Within HSE06 hybrid DFT, oxygen vacancy occupied by two hydrogen atoms in low-density amorphous InGaZnO4 (5.53 g/cm³) (sample of 8 electron-trapping sites, Fermi energy at the conduction band edge) (remark: a learned potential made the glass; not checked against measurements) is found to have a share of sites whose stable charge is +2 of 100 %.